Calculated properties

δ-Sb2Te, +0.8% uniaxial strain along [1-100] by HSE06+D3(BJ) => volume 30 Å³/atom